{"compound": "amorphous oxide of In and Ga in the atomic ratio 3:1", "system": "O atom (bonded to 3 In and 1 Ga at 1.91 to 2.25 Å), melt-quench model no. 8, without defects", "method": "DFT-r2SCAN", "remark": "such values missed their lab check; a learned potential made the glass", "electric quadrupole coupling constant C_Q of the O-17 nucleus [MHz]": -2.41, "asymmetry parameter of the nuclear quadrupole interaction": 0.51}
{"compound": "amorphous indium gallium zinc oxide with an atomic ratio of In:Ga:Zn = 2:1:2", "system": "O atom (bonded to 2 Ga and 2 Zn; 2.71 Å from the defect) at interstitial H (charge -1; as H on metal; nearest metals Zn at 1.7 Å, Ga at 2.0 Å, Zn at 2.0 Å, Ga at 3.1 Å and Zn at 3.2 Å)", "method": "DFT-r2SCAN", "remark": "such values missed their lab check; a learned potential made the glass; usually not the lowest form at this charge", "electric quadrupole coupling constant C_Q of the O-17 nucleus [MHz]": 2.56, "asymmetry parameter of the nuclear quadrupole interaction": 0.83}
{"compound": "amorphous In-Zn oxide (In:Zn = 5:1)", "system": "O atom (bonded to 2 In and 2 Zn at 1.97 to 2.16 Å), defect-free, quenched sample 4", "method": "HSE06 on r2SCAN geometries", "remark": "such values missed their lab check; a learned potential made the glass", "electric quadrupole coupling constant C_Q of the O-17 nucleus [MHz]": -1.51}
{"compound": "amorphous Ga-Zn oxide (Ga:Zn = 1:5)", "system": "O atom (bonded to 4 Zn; 3.08 Å from the defect) at interstitial H (charge -1; as H on metal; nearest metals Zn at 1.7 Å, Zn at 1.8 Å, Zn at 2.9 Å, Zn at 3.0 Å and Ga at 3.1 Å)", "method": "LAK on r2SCAN geometries", "remark": "such values missed their lab check; a learned potential made the glass; usually not the lowest form at this charge", "electric quadrupole coupling constant C_Q of the O-17 nucleus [MHz]": 2.37}
{"compound": "amorphous indium gallium zinc oxide with an atomic ratio of In:Ga:Zn = 2:3:1", "system": "O atom (bonded to 2 In and 1 Ga; 3.25 Å from the defect) at an O vacancy holding one H (charge +1; as H on metal; the missing O was bonded to 1 In, 1 Ga and 1 Zn; nearest metals In at 1.7 Å, Zn at 2.1 Å, Ga at 2.4 Å, In at 3.2 Å and In at 3.4 Å)", "method": "DFT-r2SCAN", "remark": "such values missed their lab check; a learned potential made the glass; includes a lasting rearrangement of the glass", "electric quadrupole coupling constant C_Q of the O-17 nucleus [MHz]": 3.59, "asymmetry parameter of the nuclear quadrupole interaction": 0.59}
{"compound": "amorphous indium gallium zinc oxide with an atomic ratio of In:Ga:Zn = 5:1:3", "system": "O atom (bonded to 3 In and 1 Zn; 2.94 Å from the defect) at an O vacancy holding one H (charge +1; as H on metal; the missing O was bonded to 2 In and 2 Zn; nearest metals Zn at 1.8 Å, In at 2.2 Å, In at 2.2 Å, Zn at 2.9 Å and Zn at 3.5 Å)", "method": "DFT-r2SCAN", "remark": "such values missed their lab check; a learned potential made the glass", "electric quadrupole coupling constant C_Q of the O-17 nucleus [MHz]": 2.71, "asymmetry parameter of the nuclear quadrupole interaction": 0.84}
{"compound": "amorphous indium gallium zinc oxide with an atomic ratio of In:Ga:Zn = 5:1:6", "system": "O atom (bonded to 2 In and 2 Zn at 1.99 to 2.20 Å), melt-quench model no. 7, without defects", "method": "HSE06 on r2SCAN geometries", "remark": "such values missed their lab check; a learned potential made the glass", "electric quadrupole coupling constant C_Q of the O-17 nucleus [MHz]": 2.26}
{"compound": "amorphous indium gallium zinc oxide with an atomic ratio of In:Ga:Zn = 4:1:1", "system": "O atom (bonded to 2 In and 1 Zn; 3.40 Å from the defect) at interstitial H (charge -1; as H on metal; nearest metals Zn at 1.6 Å, In at 2.4 Å, Ga at 2.9 Å, In at 3.0 Å and In at 3.0 Å)", "method": "HSE06 on r2SCAN geometries", "remark": "such values missed their lab check; a learned potential made the glass; usually not the lowest form at this charge", "electric quadrupole coupling constant C_Q of the O-17 nucleus [MHz]": 5.53}